## Ta11TiSn2Pb2 [C2]
SevenNet-0 (machine-learned potential) results
atomic volume: 19.1 Å³/atom